DFT results

Calculations on Mg2ScBiO6 (magnesium scandium bismuth oxide) (space group R3, no. 146) with PBEsol yield a static dielectric constant κ of 14.

With PBEsol, we obtain for BaCaSbBr (space group R-3m, no. 166) a static dielectric constant κ of 11.

With PBEsol, we obtain for Ba2BiBr (space group R-3m) (remark: doubtful) a static dielectric constant κ of 18.

With PBEsol, we obtain for BaTiSe3 (space group P3m1) (remark: doubtful) a static dielectric constant κ of 25.

Calculations on α-YPS (-1% uniaxial deformation along [001]) with PBEsol yield a static dielectric constant κ of 13.

With r2SCAN, we obtain for UBi2O6 (uranium bismuth oxide) (space group P-3m1, no. 164) (under biaxial strain of +0.5% in the (0001) plane) a static dielectric constant κ of 47.

Calculations on GeSi5N8 (space group I-4) with PBEsol yield a static dielectric constant κ of 10.

Calculations on double perovskite NaBa2O6I with PBEsol yield a static dielectric constant κ of 14.

Calculations on LiNbRuPb intermetallic (space group F-43m, no. 216) with GAM (remark: doubtful) yield a static dielectric constant κ of 48.

Calculations on HgMoO4 (space group P2/c) with PBEsol yield a static dielectric constant κ of 22.

Calculations on ordered CdAl0.5In1.5S4 (space group R-3m, no. 166) with PBEsol yield a static dielectric constant κ of 13.

With PBEsol, we obtain for LiAs3O8 (space group C2/m, no. 12) a static dielectric constant κ of 24.

Calculations on Na2BaSiSe4 (space group I-42m, no. 121) with PBEsol yield a static dielectric constant κ of 11.

Calculations on Mg2CdZnO4 (space group P3m1) (-1.2% biaxial strain in the (0001) plane) with r2SCAN (remark: doubtful) yield a static dielectric constant κ of 8.

With PBEsol, we obtain for LaGeNbO6 (space group P-31c) a static dielectric constant κ of 30.

With PBEsol, we obtain for BaGeBr6 (space group Fm-3m) (remark: doubtful) a static dielectric constant κ of 12.

With PBEsol, we obtain for ZnSnO3 (zinc tin trioxide) (space group R32, no. 155) (remark: doubtful) a static dielectric constant κ of 15.

Calculations on KSbTe2 (space group R3m) with PBEsol (remark: doubtful) yield a static dielectric constant κ of 35.

With r2SCAN, we obtain for Ba4Ta2O9 (space group P63/m) a static dielectric constant κ of 17.

Calculations on ordered AlP0.2As0.6Sb0.2 (space group Imm2, no. 44) with PBEsol (remark: doubtful) yield a static dielectric constant κ of 12.

With PBEsol, we obtain for Ba2UZnO6 (barium uranium zinc oxide) (space group Fm-3m, no. 225) (under biaxial strain of +3% in the (001) plane) a static dielectric constant κ of 38.

Calculations on NaHgS (space group C2/m) with PBEsol yield a static dielectric constant κ of 11.

As measured, unstrained SiC (3C, F-43m) has a static permittivity of 10. With AM05, we obtain for beta-carborundum (+2% (111) biaxial strain, out-of-plane dimension fixed) a static dielectric constant κ of 11.

Calculations on NaBiS2 (space group R3m) with PBEsol yield a static dielectric constant κ of 35.